DFT results

Calculations on AlCrO₂Cl₂ in Pmm2 (-1.5% axial strain in the [010] direction) with rev-vdW-DF2 yield a m_h* (harmonic average over directions) of 0.968 m_e, a maximum local spin moment of 2.804 μ_B, an energy difference ΔE with respect to the unstrained lattice of 2.552 meV per atom and a tension-positive uniaxial stress of -3.402 GPa.
Calculations on ZnMgO₂ in P4̄m2 with DFT (PBEsol) yield a m_h* (harmonic average over directions) of 0.799 m_e.
With r²SCAN+D3(BJ), we obtain for Ga₄In₄SSe₇ in P3m1 a m_h* (harmonic average over directions) of 0.431 m_e.
With DFT (r2SCAN), we obtain for Cd4Se3Te in Cm (+2.25% shear strain between [010] and [100]) a m_h* (harmonic average over directions) of 0.228 m_e, an energy difference ΔE with respect to the unstrained lattice of 0.531 meV per atom and a τ of 0.245 GPa.
With DFT (PBEsol), we obtain for GeSi₂N₄ in Imma (+1.6% biaxial strain in (001), no Poisson relaxation) a m_h* (harmonic average over directions) of 0.689 m_e, an energy difference ΔE with respect to the unstrained lattice of 8.726 meV per atom and a mean in-plane stress σ_∥ (positive = tensile) of 9.805 GPa.
Calculations on AlB2N3 in Imm2 (+0.75% shear strain between [010] and [001]) with mBJ yield a m_h* (harmonic average over directions) of 0.804 m_e.
Calculations on La3BiO4Cl4 in I4mm with vdW-DF-C09 yield a m_h* (harmonic average over directions) of 2.181 m_e.
Calculations on Al₂GaInO₆ in R3 with DFT (PBEsol) yield a m_h* (harmonic average over directions) of 1.782 m_e, a Hill shear modulus of 99.91 GPa, a Young's modulus (Voigt–Reuss–Hill average) of 258.4 GPa, an elastic stiffness c11 of 382.7 GPa and an elastic stiffness c12 of 159.9 GPa.
Calculations on Y3In4N7 in C2/m with DFT (PBE) (remark: doubtful) yield a m_h* (harmonic average over directions) of 0.602 m_e.
With r²SCAN+rVV10, we obtain for ScGa2AlO6 in P-6m2 a m_h* (harmonic average over directions) of 0.792 m_e, a Hill shear modulus of 58.86 GPa, a Young's modulus (Voigt–Reuss–Hill average) of 161.0 GPa, an elastic stiffness c11 of 299.1 GPa and an elastic stiffness c12 of 250.5 GPa.
Calculations on AlNO₄ in P3₂21 with PBE+D3(BJ) (remark: doubtful) yield a m_h* (harmonic average over directions) of 5.769 m_e.
With DFT (PBE), we obtain for a sheet of Hf3Se5S a m_h* (harmonic average over directions) of 0.196 m_e.